Hf2Nb5Te2 (space group I4/mmm) by r2SCAN+rVV10 -> net magnetic moment 0.00 μB/atom
CaMg2 (space group Fd-3m) by r2SCAN meta-GGA -> net magnetic moment 0.00 μB/atom
Zr3NiO (space group Cmcm) by r2SCAN meta-GGA -> net magnetic moment 0.00 μB/atom
PmPt2B2C (space group I4/mmm) by r2SCAN meta-GGA (remark: 4f moments left out) -> net magnetic moment 0.00 μB/atom
BiIr2Te3 (space group P-3m1) by r2SCAN+rVV10 -> net magnetic moment 0.00 μB/atom
Zn2PI (space group Pna21) by r2SCAN+rVV10 -> net magnetic moment 0.00 μB/atom
Mn3Co3GeSiP (space group P-6) by r2SCAN meta-GGA -> net magnetic moment 1.29 μB/atom
Ta5Mo4B2 (space group Cmmm) by r2SCAN meta-GGA -> net magnetic moment 0.00 μB/atom
HfAlSi (space group Cmcm) by r2SCAN meta-GGA -> net magnetic moment 0.00 μB/atom
α-Si3N4 by HSE06 hybrid DFT -> net magnetic moment 0.00 μB/atom
LiMg4Pd4GeSb3 (space group R3m) by DFT (PBEsol) -> net magnetic moment 0.00 μB/atom
ordered Ga0.5Al0.5P (space group R3m) by r2SCAN meta-GGA -> net magnetic moment 0.00 μB/atom
VRe4N3 (space group P63/mmc) by r2SCAN meta-GGA -> net magnetic moment 0.00 μB/atom
VFeNi2B3 (space group Pnma) by r2SCAN meta-GGA -> net magnetic moment 0.00 μB/atom
cubic GaP by r2SCAN meta-GGA -> net magnetic moment 0.00 μB/atom
Rb5CuAs2 (space group P63/mmc) by r2SCAN+rVV10 -> net magnetic moment 0.00 μB/atom
Ta(BO3)(TeO3) (space group P31c) by r2SCAN+rVV10 -> net magnetic moment 0.00 μB/atom
Ti2Mo2In (space group I4/mmm) by r2SCAN meta-GGA -> net magnetic moment 0.00 μB/atom
Sc4GaO (space group Cmcm) by r2SCAN meta-GGA -> net magnetic moment 0.00 μB/atom
ScNb2N3 (space group R-3m) by r2SCAN meta-GGA -> net magnetic moment 0.00 μB/atom
GaAsSe4 (space group I-4) by r2SCAN+rVV10 -> net magnetic moment 0.00 μB/atom
CaPt3O6 (space group Immm) by r2SCAN meta-GGA -> net magnetic moment 0.00 μB/atom
MgBe2S3 (space group P-4m2) by HSE06 hybrid DFT -> net magnetic moment 0.00 μB/atom
BeAl2SiN4 (space group I-42m) by r2SCAN meta-GGA -> net magnetic moment 0.00 μB/atom